First-principles data

CuAu-ordered In0.5Ga0.5Sb was studied in DFT-r2SCAN, where its energy of mixing ΔE_mix (reference states: GaSb and InSb, both in space group F-43m) equals 18.51 meV atom⁻¹.